Ca5As7P in Cm by rev-vdW-DF2 (remark: doubtful: it includes the strain energy of another functional's geometry) → enthalpy of mixing ΔH_mix from the C2/m end members Ca5P8 and Ca5As8 -5.945 meV atom⁻¹